BiSbTe3 in R3m, sheet, 2 layers
functional: r2SCAN
calculated minimum direct band gap: 0.620 eV

Mg2CdZnS4 in I-42m, antimony-for-zinc substitution (SbZn), under +1.2% of biaxial strain in the (001) plane, 1 in 4
functional: LDA
remark: doubtful: the moment doesn't fit the electron count, so bands are partly filled on this k-mesh
net spin magnetization integrated over the cell: 0.773 μB
largest single-site spin moment (m_max): 0.358 μB

thorianite (thorium dioxide), nitrogen-for-oxygen substitution (NO), 1 in 16
functional: PBEsol
net spin magnetization integrated over the cell: 1 μB
largest single-site spin moment (m_max): 0.522 μB

ordered MoS1.25Te0.75 in P3m1, neutral missing sulfur atom (VS) (site 4 of 5), 36-atom cell, from the pure elements
functional: PBE+D3(BJ)
ΔEf: 3.61 eV

WVO4 in Cmmm
functional: r2SCAN
remark: not the ground state
calculated energy gap: 0.00 eV

Hf4AlN3 in P63/mmc, carbon-for-nitrogen substitution (CN) (site 1 of 2), 5.56% C
functional: PBEsol
a-axis lattice constant: 3.168 Å
length of lattice vector c: 24.62 Å
average bond length at the dopant site (6 nearest neighbors): 2.224 Å
volumetric strain based on volume per atom: 0.328 %

SnSi3Ge2N8 in Pm
functional: PBEsol
ΔE_mix vs. Pm SnGe5N8 and Pm SnSi5N8: 10.47 meV per atom

BaSi6N8O in Cm, vanadium-for-silicon substitution (next to 3 N and 1 O), 1 in 12
functional: HSE06
calculated gap between the highest occupied and lowest unoccupied levels: 2.833 eV
net spin magnetization integrated over the cell: 1 μB
largest single-site spin moment (m_max): 0.960 μB

ZrSiC2 in P3m1, phosphorus-for-carbon substitution (PC) (site 6 of 6), 1 in 18
functional: PBEsol
remark: doubtful: the moment doesn't fit the electron count, so bands are partly filled on this k-mesh
net spin magnetization integrated over the cell: 0.750 μB
largest single-site spin moment (m_max): 0.146 μB

BaFe2PAs in I4mm
functional: PET-OMat-S (machine-learned potential)
atomic volume: 19.2 Å³/atom

CuPt in P4/mmm, (110) surface, 9.8 Å film
functional: MEAM (force field)
E_surf: 2.01 J m-2

TiMoWNiGe8 in Pm
functional: PBEsol
atomic volume: 15.7 Å³/atom